{"formula": "Al4Co2Ir(0001) surface", "sg": "R-3m, no. 166", "case": "6.5 Å film", "xc": "HSE06", "theoretical energy band gap [eV]": 0.00}
{"formula": "Ir2Pt(0001) surface", "sg": "P-3m1, no. 164", "case": "13.4 Å film", "xc": "rev-vdW-DF2", "workfunction [eV]": 5.90}
{"formula": "magnesium orthovanadate", "sg": "Cmce, no. 64", "xc": "r²SCAN+D3(BJ)", "formation energy [eV per atom]": -2.86}
{"formula": "In2Pd2Zn(100) surface", "sg": "P4/mbm, no. 127", "case": "10.3 Å film", "xc": "optPBE-vdW", "electronic density of states near the Fermi level (within about 0.2 eV) [states/eV per atom]": 0.442}
{"formula": "CuMgPd2(110) surface", "sg": "Fm-3m, no. 225", "case": "8.6 Å film", "xc": "LDA", "electronic density of states near the Fermi level (within about 0.2 eV) [states/eV per atom]": 0.249}
{"formula": "Ag2Cr3S8Ta", "sg": "P2/m, no. 10", "case": "neutral point defect V_Cr (site 1 of 2), 28-atom cell, from the pure elements", "xc": "r2SCAN", "remark": "not the ground state", "E_form [eV]": 4.61}
{"formula": "BeTe2Zn(010) surface", "sg": "Pna21, no. 33", "case": "12.4 Å film", "xc": "HSE06", "theoretical energy band gap [eV]": 2.87}
{"formula": "Cu4ScY5", "sg": "P4/mmm, no. 123", "xc": "PBEsol", "remark": "without LO-TO splitting", "maximum zone-center phonon frequency (no LO-TO splitting) [cm-1]": 172}